| compound | symmetry | method | remark | heat of formation [eV atom⁻¹] |
|---|---|---|---|---|
| ordered Mg0.8Zn0.2Se | #166 | MACE-MPA-0 (machine-learned potential) | - | -1.08 |
| MgRb4P2 | #166 | r²SCAN+SOC | - | -0.44 |
| AgGeTaO5 | #15 | PBEsol | - | -1.89 |
| Lu3LaS8 | #1 | HSE06 | doubtful: it includes the strain energy of another functional's geometry | -1.87 |
| AcCsTeSe | #160 | PET-MAD-S 1.6 (machine-learned potential) | - | -1.90 |
| ordered Cs0.5Rb0.5BrF | #107 | r²SCAN+D3(BJ) | - | -2.08 |
| PtRuTi | #194 | r2SCAN | - | -0.69 |
| MgCa4S5 | #71 | SevenNet-l3i5+D3(BJ) (machine-learned potential) | - | -2.16 |
| Yb6NbO12 | R-3 | PBEsol | doubtful: two programs disagree under PBEsol | -2.93 |
| RhPb2 | I4/mcm | HSE06 | - | -0.20 |
| Zr3Ta2 | #69 | r2SCAN | - | 0.13 |
| Ca2LaS3 | P-3m1 | HSE06 | - | -2.30 |
| SnAgRbCl6 | #149 | PET-OMat-S (machine-learned potential) | - | -1.28 |
| AlInBAs3 | #31 | SCAN | doubtful: it includes the strain energy of another functional's geometry | -0.16 |
| MgSiSe3 | R-3 | SevenNet-0 (machine-learned potential) | - | -0.57 |
| ordered Mg0.5Hg0.5S | #166 | r²SCAN+D3(BJ) | - | -0.93 |
| Cd2Ba2O2SeTe | #156 | PBEsol | - | -1.62 |
| ZnSnS2 | #164 | r2SCAN | - | -0.46 |
| ordered Y2Se2.5S0.5 | #2 | HSE06 | doubtful: it includes the strain energy of another functional's geometry | -2.16 |
| AlNi2Sc | #123 | PBEsol | - | -0.56 |
| Sn4Au3CuSb4 | #215 | SevenNet-0 (machine-learned potential) | - | -0.05 |
| ordered Rb3TeSe0.5S0.5 | #143 | HSE06 | - | -1.08 |
| ordered Sn0.25Ge0.375Si0.375 | #8 | PET-OMat-S (machine-learned potential) | - | 0.08 |
| BaHSBr | #186 | HSE06 | - | -1.59 |
| LiNbIrTl | F-43m | PET-OMat-S (machine-learned potential) | - | -0.17 |
| InAgAu2 | #123 | r2SCAN | doubtful: it relaxed to a cell whose proportions differ from the given one's by over 8% | -0.14 |
| InNiRuSc | #216 | HSE06 | - | -0.52 |
| YAlSi | P-62m | r²SCAN+SOC | doubtful: it includes the strain energy of another functional's geometry | -0.60 |
| ordered CdGa0.5Al0.5 | #12 | r²SCAN+SOC | - | 0.13 |
| PbBaF4 | #123 | PBEsol+D3 | - | -3.32 |
| ordered Mg0.25Hg0.375Zn0.375Te | #156 | optB88-vdW | doubtful: it includes the strain energy of another functional's geometry | -0.39 |
| Cs3In2I5 | C2/m | BLYP | doubtful: it includes the strain energy of another functional's geometry | -1.26 |